DFT results

gas-phase dissociative electron attachment e⁻ + HfCp(OMe)3 → HfCp(OMe)2⁻ + OCH3; PBE0-D3(BJ)//ωB97X-D3(BJ) (remark: not checked against measurements); thermochemical threshold energy at 0 K: 4.64 eV